We ran r2SCAN meta-GGA on Sc2NbVC4 in Pmmn and found that its volume is 11.2 Å³ per atom.

When Li3RhSi in R3m is calculated with r2SCAN+rVV10, the energy above competing phases is 28 meV/atom and the states at Fermi level is 0.33 per eV per atom.